- Au2Ti4CN (space group P-3m1), 197Au Mössbauer parameters: r2SCAN Au quadrupole splitting -3.90 mm/s, principal component of the electric field gradient at the gold site -36.7 ×10²¹ V/m², asymmetry parameter η of the Au EFG tensor 0.00
- Gd2Ir2O7 (space group Fd-3m), 193Ir Mössbauer spectrum: r2SCAN Ir quadrupole splitting -1.72 mm/s, principal component of the electric field gradient at the iridium site -11.2 ×10²¹ V/m², asymmetry parameter η of the Ir EFG tensor 0.00